First-principles data

Compound  Space group  Functional  Result
cubic SnTi3  No. 221  r2SCAN meta-GGA  Ti 3d electron count per atom (filled states) 2.9; barycentre of the filled part of the Ti 3d band referenced to the Fermi energy -1.57 eV; Sn 5s electron count per atom (filled states) 1.4; barycentre of the filled part of the Sn 5s band referenced to the Fermi energy -8.46 eV; Sn 5p electron count per atom (filled states) 3.4; barycentre of the filled part of the Sn 5p band referenced to the Fermi energy -3.24 eV
hexagonal Ga3La10Sb3  No. 189  r2SCAN meta-GGA  Ga 4p electron count per atom (filled states) 2.3; barycentre of the filled part of the Ga 4p band referenced to the Fermi energy -0.86 eV; Sb 5s electron count per atom (filled states) 1.5; barycentre of the filled part of the Sb 5s band referenced to the Fermi energy -9.32 eV; Sb 5p electron count per atom (filled states) 3.6; barycentre of the filled part of the Sb 5p band referenced to the Fermi energy -2.65 eV
MgSi  P-1  r2SCAN meta-GGA  Si 3p electron count per atom (filled states) 3.6; barycentre of the filled part of the Si 3p band referenced to the Fermi energy -3.65 eV
orthorhombic Au6Pd5Rh  No. 71  r2SCAN meta-GGA  Rh 4d electron count per atom (filled states) 8.3; barycentre of the filled part of the Rh 4d band referenced to the Fermi energy -1.92 eV; Pd 4d electron count per atom (filled states) 9.4; barycentre of the filled part of the Pd 4d band referenced to the Fermi energy -2.12 eV; Au 5d electron count per atom (filled states) 9.7; barycentre of the filled part of the Au 5d band referenced to the Fermi energy -4.13 eV
tetragonal F8HgSrZn2  No. 82  r2SCAN meta-GGA  Hg 5d electron count per atom (filled states) 9.9; DOS-weighted average of E − E_VBM over occupied Hg 5d states -3.13 eV; Zn 3d electron count per atom (filled states) 9.9; DOS-weighted average of E − E_VBM over occupied Zn 3d states -2.63 eV; F 2p electron count per atom (filled states) 5.8; DOS-weighted average of E − E_VBM over occupied F 2p states -1.96 eV
monoclinic Na3Pa2PuTe6  No. 12  r2SCAN+rVV10  Pa 6d electron count per atom (filled states) 2.6; Pa 5f electron count per atom (filled states) 1.9; DOS-weighted average of E − E_VBM over occupied Pa 5f states -0.79 eV; Pu 6d electron count per atom (filled states) 2.0; Pu 5f electron count per atom (filled states) 5.6; DOS-weighted average of E − E_VBM over occupied Pu 5f states -0.71 eV
tetragonal Br7Cs2RbSn2  No. 139  r2SCAN+rVV10  Sn 5p electron count per atom (filled states) 1.6; Br 4p electron count per atom (filled states) 5.5; DOS-weighted average of E − E_VBM over occupied Br 4p states -3.46 eV
Ba2Zr6O13  C2/m  r2SCAN meta-GGA  Ba 5p electron count per atom (filled states) 5.9; barycentre of the filled part of the Ba 5p band referenced to the Fermi energy -14.99 eV; Zr 4d electron count per atom (filled states) 2.0; barycentre of the filled part of the Zr 4d band referenced to the Fermi energy -6.52 eV; O 2p electron count per atom (filled states) 5.0; barycentre of the filled part of the O 2p band referenced to the Fermi energy -6.21 eV
Rb3AcSc2Te6  C2/m  r2SCAN+rVV10  Rb 4p electron count per atom (filled states) 6.0; DOS-weighted average of E − E_VBM over occupied Rb 4p states -11.25 eV; Sc 3d electron count per atom (filled states) 1.6; DOS-weighted average of E − E_VBM over occupied Sc 3d states -1.70 eV; Ac 6d electron count per atom (filled states) 1.9; Ac 5f electron count per atom (filled states) 0.5
orthorhombic CaIn2Ir  No. 62  r2SCAN meta-GGA  Ir 5d electron count per atom (filled states) 8.3; barycentre of the filled part of the Ir 5d band referenced to the Fermi energy -2.22 eV; In 5s electron count per atom (filled states) 1.2; barycentre of the filled part of the In 5s band referenced to the Fermi energy -5.84 eV; In 5p electron count per atom (filled states) 2.3; barycentre of the filled part of the In 5p band referenced to the Fermi energy -2.94 eV
hexagonal Rh6Sb3SiSr  No. 187  r2SCAN meta-GGA  Sb 5p electron count per atom (filled states) 3.4; barycentre of the filled part of the Sb 5p band referenced to the Fermi energy -4.31 eV
LaRuGa4  Pmma  r2SCAN meta-GGA  La 5d electron count per atom (filled states) 2.2; barycentre of the filled part of the La 5d band referenced to the Fermi energy -2.46 eV; La 4f electron count per atom (filled states) 0.2; barycentre of the filled part of the La 4f band referenced to the Fermi energy -1.32 eV; Ru 4d electron count per atom (filled states) 7.5; barycentre of the filled part of the Ru 4d band referenced to the Fermi energy -2.34 eV
TcO2  P21/c  r2SCAN meta-GGA  Tc 4d electron count per atom (filled states) 4.8; DOS-weighted average of E − E_VBM over occupied Tc 4d states -4.19 eV; O 2p electron count per atom (filled states) 4.9; DOS-weighted average of E − E_VBM over occupied O 2p states -5.20 eV
Pd6PtIn  C2/m  r2SCAN meta-GGA  In 5p electron count per atom (filled states) 1.9; barycentre of the filled part of the In 5p band referenced to the Fermi energy -3.60 eV
Cs6HfS4  P63mc  r2SCAN+rVV10  Cs 5p electron count per atom (filled states) 6.0; barycentre of the filled part of the Cs 5p band referenced to the Fermi energy -11.35 eV; Hf 5d electron count per atom (filled states) 2.8; S 3p electron count per atom (filled states) 5.0; barycentre of the filled part of the S 3p band referenced to the Fermi energy -4.48 eV
monoclinic CoHf2Sb  No. 11  r2SCAN meta-GGA  Sb 5p electron count per atom (filled states) 3.7; barycentre of the filled part of the Sb 5p band referenced to the Fermi energy -3.88 eV
rhombohedral AgB2CsF8  No. 148  r2SCAN meta-GGA  F 2p electron count per atom (filled states) 5.6; DOS-weighted average of E − E_VBM over occupied F 2p states -4.38 eV
tetragonal Au3Ge4La2Ni  No. 115  r2SCAN meta-GGA  Au 5d electron count per atom (filled states) 9.5; barycentre of the filled part of the Au 5d band referenced to the Fermi energy -5.57 eV; Ge 4s electron count per atom (filled states) 1.5; barycentre of the filled part of the Ge 4s band referenced to the Fermi energy -8.73 eV; Ge 4p electron count per atom (filled states) 3.0; barycentre of the filled part of the Ge 4p band referenced to the Fermi energy -3.44 eV
rhombohedral As2BaZr  No. 166  r2SCAN+rVV10  Ba 5p electron count per atom (filled states) 6.0; barycentre of the filled part of the Ba 5p band referenced to the Fermi energy -13.32 eV; Zr 4d electron count per atom (filled states) 2.7; As 4s electron count per atom (filled states) 1.7; barycentre of the filled part of the As 4s band referenced to the Fermi energy -10.14 eV; As 4p electron count per atom (filled states) 4.2
tetragonal B4Mo5V  No. 83  r2SCAN meta-GGA  V 3d electron count per atom (filled states) 3.8; barycentre of the filled part of the V 3d band referenced to the Fermi energy -2.44 eV; Mo 4d electron count per atom (filled states) 5.1; barycentre of the filled part of the Mo 4d band referenced to the Fermi energy -3.65 eV; B 2p electron count per atom (filled states) 2.5; barycentre of the filled part of the B 2p band referenced to the Fermi energy -4.66 eV
Tl2GeTe3O12  R-3m  r2SCAN meta-GGA  O 2p electron count per atom (filled states) 5.0; DOS-weighted average of E − E_VBM over occupied O 2p states -2.54 eV
triclinic BLi2NaO8P2  No. 2  r2SCAN meta-GGA  B 2p electron count per atom (filled states) 1.1; DOS-weighted average of E − E_VBM over occupied B 2p states -6.56 eV; P 3p electron count per atom (filled states) 1.1; DOS-weighted average of E − E_VBM over occupied P 3p states -5.07 eV; O 2p electron count per atom (filled states) 5.1; DOS-weighted average of E − E_VBM over occupied O 2p states -2.67 eV
orthorhombic Nb2PdTa  No. 65  r2SCAN meta-GGA  Ta 5d electron count per atom (filled states) 4.0; barycentre of the filled part of the Ta 5d band referenced to the Fermi energy -1.74 eV; Nb 4d electron count per atom (filled states) 4.2; barycentre of the filled part of the Nb 4d band referenced to the Fermi energy -1.92 eV; Pd 4d electron count per atom (filled states) 9.2; barycentre of the filled part of the Pd 4d band referenced to the Fermi energy -3.44 eV
hexagonal Ba(ClO4)2·3H2O  No. 176  r2SCAN meta-GGA  O 2p electron count per atom (filled states) 4.8; DOS-weighted average of E − E_VBM over occupied O 2p states -2.78 eV